Calculated properties

| Compound | System | Method | Remark | Result |
|---|---|---|---|---|
| clean NiSi(010) (Pnma setting, b the shortest axis) | Si atom (in SiH2; bonded to 2 H, and to 2 Si and Ni of the surface) of reacted SiH3 (split into SiH2 (on Ni and Si) and H (on Si)), adsorption density 0.89 nm⁻² | r²SCAN ΔSCF on r²SCAN+rVV10 geometries | its lab check passed, but had no case like this; the thin slab distorts; the surface is metastable, as it has a lower form; other products may be lower | Si 2p3/2 core-level binding energy relative to EF (calibrated against one experimental peak) 99.45 eV; EB(Si 2p3/2) − EB(substrate Si 2p3/2) -0.12 eV; initial-state term of ΔEB(Si 2p3/2) relative to the substrate line -0.42 eV; final-state component of the Si 2p3/2 CLS (referenced to the substrate line) 0.30 eV |
| bare Si(100) p(2×2) surface with tilted dimers | surface Si atom (bonded to 3 Si, and to Ta of the adsorbate; 0.3 Å below the adsorbate-free surface's top heavy atom) beside reacted TaCl5 (split into Cl4Ta (on Si) and Cl (on Si)), adsorption density 0.85 nm⁻² | PBEsol ΔSCF on r²SCAN+rVV10 geometries | its lab check passed, but had no case like this; other products may be lower | binding energy Eb of the silicon 2p3/2 level with respect to the vacuum level of the surface without adsorbates (calibrated to one measured line) 104.42 eV; EB(Si 2p3/2) − EB(substrate Si 2p3/2) 0.08 eV |
| bare C54-TiSi2(001) | surface Si atom (bonded to 2 Si and 3 Ti, and to O and C of the adsorbate; level with the adsorbate-free surface's top heavy atom) beside intact adsorbed CoCp(CO)2, coverage 0.64 per nm² | r²SCAN ΔSCF on r²SCAN+rVV10 geometries | its lab check passed, but had no case like this; the thin slab distorts; the surface is metastable, as it has a lower form; at best metastable, as a reacted form is lower; a bond of the surface opens | Si 2p3/2 core-level binding energy relative to EF (calibrated against one experimental peak) 100.13 eV; EB(Si 2p3/2) − EB(substrate Si 2p3/2) 1.15 eV; initial-state term of ΔEB(Si 2p3/2) relative to the substrate line 1.01 eV; final-state component of the Si 2p3/2 CLS (referenced to the substrate line) 0.14 eV |
| uncovered (111) face of CoSi2 with a terminal silicon–cobalt–silicon trilayer | surface Si atom (bonded to 3 Co and 3 Si, and to C of the adsorbate; 0.1 Å below the adsorbate-free surface's top heavy atom) beside intact adsorbed CF3, adsorption density 0.91 nm⁻² | RPBE ΔSCF on r²SCAN+rVV10 geometries | its lab check passed, but had no case like this; at best metastable, as a reacted form is lower | Si 2p3/2 core-level binding energy relative to EF (calibrated against one experimental peak) 99.14 eV; EB(Si 2p3/2) − EB(substrate Si 2p3/2) -0.36 eV |
| α-cristobalite SiO2(101) with OSiMe3 and OH coverages of 2.4 and 2.4 nm⁻² | surface Si atom (bonded to O and 2 C, and to O of the adsorbate; 1.3 Å below the adsorbate-free surface's top heavy atom) beside reacted CO2 (turned into C2H3O2 (with CH3 from the slab, on Si)), adsorption density 0.61 nm⁻² | PBEsol ΔSCF on r²SCAN+rVV10 geometries | its lab check passed, but had no case like this; one of several forms of this termination; other products may be lower | binding energy Eb of the silicon 2p3/2 level with respect to the vacuum level of the surface without adsorbates (calibrated to one measured line) 106.97 eV; EB(Si 2p3/2) − EB(substrate Si 2p3/2) -0.61 eV |
| amorphous Si3N4 with 4.3 NH2 and 4.3 NH per nm² | Si atom (bonded to 3 Cl and Si, and to N of the surface) of intact adsorbed Si2Cl6, coverage 0.86 per nm² | r²SCAN ΔSCF on r²SCAN+rVV10 geometries | its lab check passed, but had no case like this; one small patch, and a learned potential made the glass; the surface is metastable, as it has a lower form | binding energy Eb of the silicon 2p3/2 level with respect to the vacuum level of the surface without adsorbates (calibrated to one measured line) 106.63 eV; EB(Si 2p3/2) − EB(substrate Si 2p3/2) 1.40 eV; initial-state term of ΔEB(Si 2p3/2) relative to the substrate line 1.55 eV; final-state component of the Si 2p3/2 CLS (referenced to the substrate line) -0.15 eV |
| bare amorphous InGaZnO4 | Si atom (in H8NSi3; bonded to 3 H and N; Si-N 1.77 Å) of reacted trisilylamine (split into H8NSi3 (on O and Zn) and H (on Ga)), coverage 0.86 per nm² | PBEsol ΔSCF on r²SCAN+rVV10 geometries | its lab check passed, but had no case like this; one small patch, and a learned potential made the glass; other products may be lower | binding energy Eb of the silicon 2p3/2 level with respect to the vacuum level of the surface without adsorbates (calibrated to one measured line) 107.44 eV |